rev-vdW-DF2//r2SCAN+rVV10 predicts that ClF3 on hydroxylated monoclinic ZrO2(-111) with 4.5 bridging OH per nm² (coverage 0.75 per nm², reacted: split into FCl (on O) and 2 × F (on Zr), 2 Cl-F bonds opened) (remark: not checked against measurements; other products may be lower) has a reactive chemisorption energy, gas-phase reference (negative = exothermic) of -2.76 eV.
ωB97M-V//r2SCAN+rVV10 gives Sn(NMe2)4 adsorbed on α-cristobalite SiO2(101) with 2.4 OSiMe3 and 2.4 OH per nm² (coverage 0.61 per nm², reacted: split into SnC4H12N2 (unbound), C2H6N (on Si) and C3H9N (with CH3 from the surface, unbound), 2 Sn-N bonds opened) (remark: not checked against measurements; one of several forms of this termination; other products may be lower) a reactive chemisorption energy, gas-phase reference (negative = exothermic) of -1.60 eV.
HSE06-D3//r2SCAN+rVV10 gives AlEt3 adsorbed on bare Si(100), with buckled dimers (p(2×2)) (coverage 0.85 per nm², reacted: split into AlC4H10 (on Si) and C2H5 (on Si), 1 Al-C bond opened) (remark: the same calculation in r2SCAN+rVV10 missed its lab check; counts from the monomer, though the vapour can be largely dimers; other products may be lower) a reactive chemisorption energy, gas-phase reference (negative = exothermic) of -3.38 eV.
ωB97M-V//r2SCAN+rVV10 gives SiCl2 adsorbed on the amorphous Al2O3 surface carrying 7.2 OH per square nanometre (coverage 0.90 per nm², reacted: SiOHCl2 (with OH from the surface, on Al)) (remark: not checked against measurements; one small patch, and a learned potential made the glass; the surface is metastable, as it has a lower form; other products may be lower) a reactive chemisorption energy, gas-phase reference (negative = exothermic) of -1.84 eV.
vdW-DF2 gives SbH3 on clean Cu(111) (coverage 1.14 per nm², reacted: split into SbH2 (on Cu) and H (on Cu), 1 Sb-H bond opened) (remark: the same calculation in r2SCAN+rVV10 missed its lab check; other products may be lower) a reactive chemisorption energy, gas-phase reference (negative = exothermic) of -0.71 eV.
r2SCAN+rVV10 predicts that HF on a fluorinated bixbyite In2O3(111) slab with 3.4 F in bridging sites per nm² (coverage 0.56 per nm², reacted: split into F (on In) and H (on O), 1 F-H bond opened) (remark: not checked against measurements; other products may be lower) has a reactive chemisorption energy, gas-phase reference (negative = exothermic) of -1.22 eV.
ωB97M-V//r2SCAN+rVV10 gives adsorption structure of GaCl3 on bare, non-hydroxylated β-Ga2O3(010) (coverage 0.73 per nm², reacted: split into GaCl2 (on Ga and O) and Cl (on Ga), 1 Ga-Cl bond opened) (remark: not checked against measurements; counts from the monomer, though the vapour can be largely dimers; the surface is metastable, as it has a lower form; other products may be lower) a reactive chemisorption energy, gas-phase reference (negative = exothermic) of -3.94 eV.
HSE06-D3//r2SCAN+rVV10 gives hexafluorobutadiene adsorbed on fluorinated monoclinic HfO2(001), with 7.6 bridging F per nm² (coverage 0.95 per nm², reacted: split into C4F5 (on Hf and O) and F (on Hf), 1 C-F bond opened) (remark: not checked against measurements; one of several forms of this termination; the surface is metastable, as it has a lower form; other products may be lower) a reactive chemisorption energy, gas-phase reference (negative = exothermic) of -2.02 eV.
RPBE-D3//r2SCAN+rVV10 predicts that Sn(NMe2)4 adsorbed on bare AlN(10-10) (coverage 0.59 per nm², reacted: split into SnC4H12N2 (on Al and N), C2H6N (on Al and N) and C2H6N (on Al), 2 Sn-N and 1 C-H bonds opened and 1 N-H bond formed) (remark: not checked against measurements; other products may be lower) has a reactive chemisorption energy, gas-phase reference (negative = exothermic) of -6.06 eV.
r2SCAN+rVV10 gives ZnEt2 adsorbed on bare Ir(111) (coverage 0.98 per nm², reacted: split into ZnC2H5 (on Ir) and C2H5 (on Ir), 1 Zn-C bond opened) (remark: this method missed its lab check) a reactive chemisorption energy, gas-phase reference (negative = exothermic) of -2.87 eV.
rev-vdW-DF2//r2SCAN+rVV10 predicts that SiH4* on rutile TiO2(110) chlorinated with 2.6 on-top and 2.6 bridging Cl per nm² (coverage 0.87 per nm², reacted: split into SiH2Cl (with Cl from the surface, on O) and H2 (unbound), 2 Si-H bonds opened and 1 H-H bond formed) (remark: not checked against measurements; depends on the slab's thickness; other products may be lower) has a reactive chemisorption energy, gas-phase reference (negative = exothermic) of -1.56 eV.
r2SCAN+rVV10 gives Ti(NMe2)4 adsorbed on Ge(100)-(2×1), with one Cl on each dimer atom (coverage 0.78 per nm², reacted: split into TiC6H18N3Cl (with Cl from the surface, unbound) and C2H6N (on Ge), 1 Ti-N bond opened) (remark: not checked against measurements; other products may be lower) a reactive chemisorption energy, gas-phase reference (negative = exothermic) of -1.43 eV.
rev-vdW-DF2//r2SCAN+rVV10 predicts that Cl2 adsorbed on Si0.5Ge0.5(100)-(2×1), with one H on each dimer atom (coverage 0.82 per nm², reacted: split into Cl (on Ge) and Cl (on Si), 1 Cl-Cl bond opened) (remark: not checked against measurements; one random arrangement of the alloy; other products may be lower) has a reactive chemisorption energy, gas-phase reference (negative = exothermic) of -3.20 eV.
vdW-DF2 gives SiH3 on clean Ru(0001) (coverage 0.99 per nm², reacted: split into SiH (on Ru) and 2 × H (on Ru), 2 Si-H bonds opened) (remark: the same calculation in r2SCAN+rVV10 missed its lab check; other products may be lower) a reactive chemisorption energy, gas-phase reference (negative = exothermic) of -3.13 eV.
r2SCAN+rVV10 gives WF6 adsorbed on bare TiSi2(001), Strukturbericht type C54 (coverage 0.64 per nm², reacted: split into WF4 (on Si and Ti), F (on Si and Ti) and F (on Ti), 2 W-F bonds opened) (remark: not checked against measurements; the thin slab distorts; the surface is metastable, as it has a lower form; other products may be lower) a reactive chemisorption energy, gas-phase reference (negative = exothermic) of -5.18 eV.
r2SCAN+rVV10 predicts that NH3 adsorption on GaN(0001) with Cl coverage of three quarters relative to the top Ga atoms (coverage 0.95 per nm², reacted: its N on 1 Ga, Cl came loose from the slab, and in the surface 4 Ga-Cl bonds opened and 1 Ga-Cl bond formed) (remark: not checked against measurements; the slab has an unscreened polarization field; other products may be lower) has a reactive chemisorption energy, gas-phase reference (negative = exothermic) of -1.49 eV.